| compound | space group | case | theory | remark | result |
|---|---|---|---|---|---|
| wurtzite aluminium nitride | P6$_{3}$mc, hexagonal | Os incorporated on the Al sublattice, charge -1, spin 1, about C3v symmetry, nucleus: Os with 4 N at 2.11 to 2.17 Å, part of the defect and with the most spin | r2SCAN on HSE06 geometries | - | N↑ − N↓ in the atom's Voronoi cell 1.299 electrons |
| surface reaction SiH$_{2}$I$_{2}$* → SiHI$_{2}$* + H* on the silicon-terminated (111) face of C54-phase TiSi$_{2}$ at an initial CH$_{3}$CH(CH$_{3}$)O coverage of 4.4 per nm² | - | A = 1.36 nm² | RPBE//rev-vdW-DF2 | the layer has a lower arrangement that the search missed; the surface itself rearranges; counts from the reactant's rearranged layer; the top may be too high, as its layer is in a higher form than the reactant's; the search may have missed a lower arrangement of the layer | apparent activation energy relative to the gas-phase reactant 3.75 eV |
| unpassivated Cu$_{2}$O(111) surface | - | etch step Br2(g) → 2 Br (each on 1 Cu), with the surface's Cu-Cu formed, and Cu-Cu and Cu-Cu parted (Br2 breaking its Br-Br bond), in-plane cell area of 1.24 nm² | HSE06-D3(BJ)//r2SCAN+rVV10 | its electronic state is in doubt; the surface is metastable, as it has a lower form | theoretical post-reaction thin-slab bandgap (products adsorbed, surface states included) 0.67 eV |
| 4H-carborundum | - | interstitial H complexed with Cl incorporated on the C sublattice, k configuration on the C sublattice, M(q = +2) = 0 μ_B, M(q = +1) = 1 μ_B | HSE06 | - | (2+/1+) thermodynamic transition level above the valence band edge 2.27 eV; (2+/1+) thermodynamic transition level below the conduction band edge 0.87 eV |